First-principles data

compound, symmetry, system, method, remark, result, measured
"free-standing Hf₀.₅Zr₀.₅O₂ slab (parent phase: polar orthorhombic Pca21, orientation: (100), cation layers: 6)", -, "polar axis along c, alternating Hf and Zr planes, 2 HCl adsorbed per 26 Å² surface cell on each side", PBEsol on r2SCAN+rVV10 geometries, not checked against measurements, "γ_surf (mean of both faces, relative to the crystal and free HCl at 0 K) -0.08 J m⁻²; relative energy ΔE taking the bulk m-phase (P21/c) and isolated HCl at 0 K as zero 34.4 meV per cation; bulk energy of the parent phase with respect to monoclinic P21/c bulk 55.2 meV per cation; ΔE per adsorbed HCl with respect to the clean film (negative when adsorption is favored) -1.291 eV", -
W, "Im3̄m, No. 229", "(110) surface, no reconstruction", LDA on rescaled PBEsol geometries, not checked against measurements, γ_surf 3.63 J m⁻², W (Im-3m): mean surface energy 2.9 J/m² (crystal-vapor)
antipolar Pbca HfO₂ (100) slab in vacuum (6 cation layers), -, "indexed with a = 10.0 Å, b = 5.2 Å, c = 5.0 Å, coverage of 2 H₂O per 26 Å² on each surface", HSE06 on r2SCAN+rVV10 geometries, the same calculation in r2SCAN+rVV10 missed its lab check, "γ_surf (mean of both faces, relative to the crystal and free H2O at 0 K) -0.04 J m⁻²; ΔE per adsorbed H₂O with respect to the clean film (negative when adsorption is favored) -1.631 eV", -
VSi2, P6222, "(10-10) surface, outer planes as cut: Si/Si2/V/Si2 at depths of 0.0/0.6/1.3/1.9 Å", rev-vdW-DF2, not checked against measurements, γ_surf (at mid-range chemical potentials) 2.39 J m⁻²; γ_surf (Si-poor limit) 2.56 J m⁻²; γ_surf (Si-rich limit) 2.23 J m⁻², -
isolated slab of 7 cation layers cleaved from bulk brookite TiO₂ parallel to (010), -, "Miller indices referred to a 9.2 × 5.4 × 5.1 Å cell, clean surface", r2SCAN on r2SCAN+rVV10 geometries, not checked against measurements, γ_surf (mean of both faces) 1.06 J m⁻²; vacuum-level difference ΔE_vac between the two sides (absolute value) 0.01 eV, -
freestanding (100)-oriented tetragonal ZrO₂ (P42/nmc) thin film with a thickness of 8 cation layers, -, "reference cell for hkl: 3.6 × 3.6 × 5.2 Å, O → NH substitutions per face: 1 per 37 Å²", LDA on r2SCAN+rVV10 geometries, not checked against measurements; it may have no barrier to the lower form; only metastable, "γ_surf (mean of both faces, relative to the crystal and free NH3 and H2O at 0 K) 2.11 J m⁻²; total energy referenced to the monoclinic (P21/c) bulk crystal and isolated NH₃ and H₂O at T = 0 K 671.2 meV per cation", -
"β-Ga₂O₃(001) slab in vacuum (6 cation layers, bulk space group C2/m)", -, "hkl for a 12.2 × 3.0 × 5.8 Å cell, 2×1 in-plane cell, +5 H₂O per face per 37 Å²", PBEsol on r2SCAN+rVV10 geometries, the same calculation in r2SCAN+rVV10 missed its lab check, "γ_surf (mean of both faces, relative to the crystal and free H2O at 0 K) -1.22 J m⁻²; ΔE per adsorbed H₂O with respect to the clean film (negative when adsorption is favored) -1.227 eV", -
VAl3, I4/mmm, "(103) surface, outer planes as cut: Al/Al/Al/V at depths of 0.0/0.6/1.1/1.7 Å, axes: 3.8 × 3.8 × 8.3 Å", r2SCAN+rVV10//rev-vdW-DF2, not checked against measurements, γ_surf (at mid-range chemical potentials) 1.96 J m⁻², -
free-standing wurtzite (P6_3mc) ZnO(101̄0) slab with 6 cation layers, -, "(2×1) surface cell of 34 Å², 1 H₂O adsorbed per side", one-shot HSE06 on r2SCAN+rVV10 orbitals and geometries, the same calculation in r2SCAN+rVV10 missed its lab check, "γ_surf (mean of both faces, relative to the crystal and free H2O at 0 K) 0.45 J m⁻²; ΔE per adsorbed H₂O with respect to the clean film (negative when adsorption is favored) -1.167 eV", -
Pt2Si, I4/mmm, "(001) surface, outer planes as cut: Pt2/Si/Pt2/Si at depths of 0.0/1.5/3.0/4.5 Å, axes: 4.0 × 4.0 × 6.0 Å", RPBE//rev-vdW-DF2, not checked against measurements, γ_surf (at mid-range chemical potentials) 1.50 J m⁻², -
NiSi, "Pnma, No. 62", "(011) surface, outer planes as cut: Ni2/Ni2/Si2/Si2 at depths of 0.0/0.4/1.1/2.1 Å, axes: 5.2 × 3.4 × 5.6 Å", RPBE//rev-vdW-DF2, not checked against measurements, γ_surf (at mid-range chemical potentials) 2.33 J m⁻², -
Ni₂Si, "Pnma, No. 62", "(001) surface, outer planes as cut: Si/Ni/Ni/Si at depths of 0.0/0.4/1.2/1.6 Å, axes: 5.0 × 3.7 × 7.0 Å", RPBE//rev-vdW-DF2, not checked against measurements, γ_surf (at mid-range chemical potentials) 1.71 J m⁻², -